First-principles data

Formula & System & Theory & Remark & Result \\
\hline
otherwise clean Si0.5Ge0.5(001)-2×1, strained to the lattice of Si (−2.0%) & reaction Cl* + H* → HCl(g) (recombinative desorption) at neighbouring atoms of two dimers in one row (Si-Cl and Ge-H), 2.36 nm² cell & transition-state theory on RPBE//r²SCAN+rVV10 & r2SCAN+rVV10 missed its lab check on barriers; one random arrangement of the alloy; the products lie above the transition state; the saddle may be that of another motion & base-10 logarithm of the barrier-crossing rate constant in s⁻¹ at 400 °C 2.2; base-10 logarithm of the barrier-crossing rate constant in s⁻¹ at 600 °C 4.8; base-10 logarithm of the barrier-crossing rate constant in s⁻¹ at 800 °C 6.5; base-10 logarithm of the barrier-crossing rate constant in s⁻¹ at 1000 °C 7.6 \\
otherwise passivated Si(001)-(2×1):Cl surface & reaction NH3(g) → NH2* + H* (dissociative adsorption) at the two atoms of one dimer (bare Si and bare Si), calculated in a cell of 2.36 square nanometers & transition-state theory on HSE06-D3(BJ)//r²SCAN+rVV10 & r2SCAN+rVV10 missed its lab check on barriers & log_10 k(400 °C) for barrier crossing by the adsorbed reactant (k in s⁻¹) 5.4; log_10 k(600 °C) for barrier crossing by the adsorbed reactant (k in s⁻¹) 7.2; log_10 k(800 °C) for barrier crossing by the adsorbed reactant (k in s⁻¹) 8.3; log_10 k(1000 °C) for barrier crossing by the adsorbed reactant (k in s⁻¹) 9.0 \\
α-cristobalite SiO₂(101) surface with a single-silanol density of 4.9 nm⁻² & reaction O-ZrCl3* + H2O + H2O → O-ZrCl2(OH)* + HCl + H2O (co-reactant's ligand exchange; following O-H* + ZrCl4 → O-ZrCl3* + HCl; the grafted Zr is bonded to one O and one OH of the surface), cell cross-section 1.63 nm² parallel to the surface & transition-state theory on rev-vdW-DF2//r²SCAN+rVV10 & r2SCAN+rVV10 missed its lab check on barriers; the products lie above the transition state & base-10 logarithm of the rate constant (s⁻¹) at 100 °C, with the adsorbed state as the initial state -0.5; base-10 logarithm of the rate constant (s⁻¹) at 200 °C, with the adsorbed state as the initial state 2.5; base-10 logarithm of the rate constant (s⁻¹) at 300 °C, with the adsorbed state as the initial state 4.6; base-10 logarithm of the rate constant (s⁻¹) at 400 °C, with the adsorbed state as the initial state 6.0 \\